DFT results

Calculations on In3GaAs3Sb [Pmm2] with MACE-MPA-0 (machine-learned potential) yield a V/N of 30 A^3/atom.
With PBE+D3(BJ), we obtain for 2H-PbI2 ((0001) in-plane biaxial strain of -2.25%) a lowest q = 0 optical phonon frequency ν_opt (minus sign if imaginary) of 64.91 cm-1, a ⟨ε_∞⟩ of 6.367 and a zero-frequency electronic refractive index (directional average) of 2.523. Experiment gives unstrained PbI2 (P-3m1) an electronic permittivity of 5.9 (along c, infrared reflectivity) and a refractive index of 2.7.
With PET-OMat-S (machine-learned potential), we obtain for hexagonal TiGe2 [P6/mmm] an energy per atom referenced to the Immm structure of 180.0 meV/atom.
With PBEsol, we obtain for Ag3PS4 [Pmn21] a harmonic average of the effective mass of holes over crystal directions of 0.766 m0.
With revPBE, we obtain for Na2Al2SiAs [P4mm] a theoretical energy gap of 0.0 eV.
Calculations on rhombohedral MgSnO3 [R32] (lattice fixed to that of CdSnO3) with PBE0@PBE yield a theoretical direct gap E_g,dir of 3.848 eV.
Calculations on CuSiN2 [I-42d] (at 2.5 GPa) with LDA yield a largest local magnetic moment (spin contribution) of 0.173 μ_B.
With PBE, we obtain for a sheet of Hf4S5Te2Se an average distance from each atom to its closest neighbor of 2.613 Å, a thickness between the outermost atoms of 3.568 Å, a lattice parameter along the a axis of 3.723 Å, a b of 12.91 Å and a ⟨d⟩ from the Hf site to its 6 NNs of 2.655 Å.